Simulation summary

DFT (LDA) run on Fe₂CoNiB₄ (space group Pm) finished: lattice parameter a = 3.879 Å, lattice parameter b = 3.005 Å, c lattice constant = 5.131 Å, conventional unit-cell parameter β = 90.63 degrees
DFT (PBEsol) run on CsScBrCl₂ (space group P4/mmm) finished: volume = 27.6 A^3/atom
DFT (PBEsol) run on Al₂NP (112̄0) (space group R3m), 3.4-Å-thick slab finished: ionization potential = 5.92 eV
DFT (LDA) run on VSi₂, film, in (001) orientation,, about 10 Å thick, with hafnium in place of the outermost vanadium finished: work function Φ = 3.48 eV
DFT (PBE) run on CdGeN₂ (112̄0) (space group P3m1), 9.8-Å-thick slab (remark: doubtful: it includes the strain energy of another functional's geometry) finished: surface energy γ = 0.42 J/m2
DFT (PBEsol) run on diamond (C) finished: highest zone-center phonon frequency of the computed cell = 1307 cm^-1
PBE+D3(BJ) run on ordered In₀.₇₅Ga₀.₂₅Se₀.₇₅S₀.₂₅ (space group P3m1) finished: lattice parameter a = 3.920 Å, c lattice constant = 16.42 Å
DFT (PBEsol) run on Sc₄Al₃Ru (space group Im3̄m) finished: K_0 = 100 GPa
PET-OMat-S (machine-learned potential) run on zinc-blende GaP, point defect Zn_Ga, substitution level 1/16 finished: substitutional energy = 0.56 eV
PET-MAD-S 1.6 (machine-learned potential) run on Nb₂MoReS₈ (space group Pmm2) (remark: doubtful: it includes the strain energy of another functional's geometry) finished: enthalpy of formation = -0.96 eV atom⁻¹
DFT (PBE) run on HgTe (space group F-43m) finished: K_0 = 34 GPa [lab value: bulk modulus 43 GPa (zincblende)]
DFT (LDA) run on PbBr₂ (space group P6₃mc), atomically thin sheet, number of layers: 3 (remark: doubtful) finished: CBM depth below vacuum = 4.50 eV
DFT (PBE) run on ZrNiSi₂ (100) (space group Pmn2₁), 9.7-Å-thick slab finished: electronic density of states near the Fermi level (within about 0.2 eV) = 0.428 states/eV per atom
DFT (PBE) run on Mg₂GeSe₄ (space group C2) finished: volume = 27.0 A^3/atom
r2SCAN+D3(BJ) run on CaSn₂CuO₄ (space group P4mm) finished: lattice parameter a = 3.854 Å, c lattice constant = 7.788 Å, calculated density = 5.813 g/cm³, mean nearest-neighbour distance = 2.101 Å, average distance from Ca to its 4 nearest neighbors = 2.259 Å
DFT (PBEsol) run on Ni2Cu (space group I4/mmm), (100) surface, 6.2 Å film finished: surface energy γ = 2.43 J/m2
DFT (PBE) run on RuNiGe₂ (100) (space group P2₁), 9.4-Å-thick slab finished: work function Φ = 4.49 eV
MACE-MPA-0 (machine-learned potential) run on ZnSnO₃ (space group C2/m) finished: K_0 = 121 GPa
PW91 run on cubic SrF2 (space group Fm-3m), (111) surface, 13.3 Å film finished: surface energy γ = 0.47 J/m2 [lab value: surface energy 0.42 J/m² (single crystal, (111) face, cleavage)]
rev-vdW-DF2 run on Hf₂TiSe₆ (space group C2/m), atomically thin sheet, 1L finished: CBM depth below vacuum = 5.44 eV
DFT (PBE) run on Nb₂Cr₂CN (110) (space group P4mm), 8.5-Å-thick slab (remark: doubtful) finished: electronic density of states near the Fermi level (within about 0.2 eV) = 0.610 states/eV per atom
DFT (PBE) run on Li2TaNbO6 (space group R3), Mo substituting for Ta, 1 in 4 finished: substitutional energy = 3.82 eV
PBE0@PBE run on ZrSiC₂ (space group P6₃mc) finished: calculated minimum direct energy gap = 2.259 eV
optB88-vdW run on W3Ni (space group Pm-3m), (111) surface, 6.7 Å film (remark: doubtful: it includes the strain energy of another functional's geometry) finished: surface energy γ = 2.93 J/m2
DFT (PBE) run on ordered In₀.₄Al₀.₆P₀.₄As₀.₆ (space group R3m) finished: C13 = 32.98 GPa, C33 = 128.1 GPa, C44 = 31.05 GPa
PW91 run on anatase HfO2 (space group I41/amd), (001) surface, 7.9 Å film (remark: doubtful: it includes the strain energy of another functional's geometry) finished: surface energy γ = 1.27 J/m2
DFT (PBE) run on PtZnAl₄, film, in (100) orientation,, about 9 Å thick, with indium in place of the outermost aluminum finished: work function Φ = 3.95 eV
DFT (PBE) run on ScYN₂ (110) (space group P4/mmm), 11.7-Å-thick slab finished: ionization potential = 3.16 eV
DFT (PBEsol) run on 3C-SiC (space group F-43m), (110) surface, 9.3 Å film, hydrogen-capped finished: surface energy γ relative to the bulk crystal and gas-phase H₂ = -0.032 J/m2
DFT (PBEsol) run on Ta3CN2 (space group Amm2) finished: lattice parameter a = 2.912 Å, lattice parameter b = 9.153 Å, c lattice constant = 5.170 Å, calculated density = 14.05 g/cm³, mean nearest-neighbour distance = 2.087 Å, minimum nearest-neighbour distance = 2.037 Å
PBE+D3 run on CsI, film, in (001) orientation,, ca. 12 Å thick finished: CBM depth below vacuum = 1.52 eV
DFT (PBEsol) run on RuNiSi (space group Pm), point defect v_Ni[0] (site 3 of 4), 24-atom supercell finished: electronic density of states near the Fermi level (within about 0.4 eV) = 0.705 states/eV per atom